Simulation summary

According to r²SCAN, HfTi2ZrO8 [I-4] (remark: doubtful: the cell and its end members may not have kept one structure) has a mixing energy relative to Hf3ZrO8 and Ti3ZrO8 in the I-42m structure of -59.78 meV per atom. At the HSE12 level, Ag2CuSnS4 [I-4] shows a density of states within about 0.4 eV of the Fermi energy of 0.473 states/eV per atom. At the rev-vdW-DF2 level, manganese disulfide [P6_3mc] shows a formation enthalpy of -0.69 eV per atom. When MnS2 (hauserite, Pa-3) is measured, the formation enthalpy is -223.8 kJ/mol (298.15 K). At the PET-OMat-S (machine-learned potential) level, manganese niobium germanide (MnNb2Ge) [Ama2] shows an atomic volume of 15.5 Å³ per atom. According to DD-r2SCANH, a neutral missing As atom (v_As) (site 4 of 4) in AlIn5P2As4 [P3m1] (cell size N_atoms = 48) (remark: doubtful) has a total spin magnetic moment of the cell of 0.500 μ_B and a maximum site-projected spin moment of 0.058 μ_B. At the HSE level, a (100)-oriented film of intermetallic Pt2Pd3Zn2 (around 13 Å in thickness, indices relative to the ordered structure's axes, outermost Pd exchanged for Au) shows a vacuum work function of 4.87 eV. According to LDA, Mg-site Ag (Ag_Mg) in intermetallic MgLaCuGa [F-43m] (site fraction 1/8) (remark: doubtful: it includes the strain energy of another functional's geometry) has a substitution energy E_sub of 0.27 eV. According to LDA, intermetallic RhPt4Cu7 [P-3m1] has a density of states within about 0.4 eV of the Fermi energy of 0.566 states/eV per atom. At the r²SCAN level, a (11-20) slab of manganese aluminum tin carbide (Mn4AlSnC2) [P-6m2] (d_slab = 4.4 Å) (remark: not the ground state; doubtful) shows a surface energy of 1.55 J/m². According to r²SCAN, Zr-site Sn (Sn_Zr) (17-fold site) in zirconium gallium oxide (Zr5Ga3O) [P6_3/mcm] (site fraction 1/20) has a density of states within about 0.4 eV of the Fermi energy of 0.540 states/eV per atom. According to r²SCAN, As substituting for P in YFe2GeP [I4mm] (1 in 5) has a substitution energy E_sub of 1.01 eV. At the GGA-PBEsol level, Al6Ga2N7P [P3m1] shows a density of states within about 0.4 eV of the Fermi energy of 0.080 states/eV per atom, an arithmetic mean of the Voigt and Reuss shear moduli of 85.81 GPa, a Young's modulus (Voigt–Reuss–Hill average) of 220.5 GPa, a C11 of 296.7 GPa, a C12 of 99.06 GPa and a C13 of 110.0 GPa. At the GGA-PBEsol level, the MoTa3As3P (010) surface [Cm] (d_slab = 8.4 Å) shows a density of states within about 0.2 eV of the Fermi energy of 0.630 states/eV per atom. At the r²SCAN level, PtLaBN [P4/nmm] shows a calculated band gap of 0.00 eV. As measured, PtLaBN (P4/nmm) has a band gap of 0 eV (a metal, no gap). At the r²SCAN level, Si-site Ge (Ge_Si) in Y6Si2SbTe3 [P-1] (site fraction 1/6) shows a substitution energy E_sub of -0.45 eV. At the r2SCAN+SOC level, Pd-site In (In_Pd) (next to 2 Ga, 8 Pd and 2 Zr) in intermetallic ZrPd6Ga [P4/mmm] (site fraction 1/24) shows a density of states within about 0.4 eV of the Fermi energy of 0.190 states/eV per atom. At the GGA-PBEsol level, a neutral Tl vacancy (site 1 of 2) in ScTl2BiS4 [P2/m] (32-atom cell, from the pure elements) shows an E_form of 0.98 eV. According to rMS-RPBEl, the ordered Ag2Te0.5Se2.5 (110) surface [I4/m] (d_slab = 12.3 Å) has a calculated band gap of 0.00 eV. At the BEEF-vdW level, a neutral missing Na atom (v_Na) in sodium azide [R-3m] (cell size N_atoms = 32) shows a total spin magnetic moment of the cell of 0.995 μ_B and a maximum site-projected spin moment of 0.064 μ_B. At the r²SCAN level, Co-site Rh (Rh_Co) in cobalt copper silicide (Co2CuSi2) [P4/mbm] (site fraction 1/12) shows a substitution energy E_sub of -0.43 eV. According to r²SCAN, the intermetallic TaIr5 (010) surface [Cmmm] (d_slab = 17.4 Å) has a surface energy of 2.86 J/m². According to mBEEF, trirutile VTa2O6 (remark: not the ground state) has a calculated maximum gap around the Fermi energy of 0.300 eV and a calculated gap between the highest occupied and lowest unoccupied levels of 0.300 eV. At the GGA-PBEsol level, Sr5CaO6 [C2/m] shows an atomic volume of 16.4 Å³ per atom. According to HSEsol, a (010) slab of lead tin sulfide (Pb3SnS4) [P2_1/m] (d_slab = 4.1 Å) has an ionization potential of 5.27 eV.